Simulation summary

r2SCAN+rVV10 run on Tl3Sc3PaS8 in R-3m, no. 166 finished: magnetic moment per atom = 0.0 μ_B/atom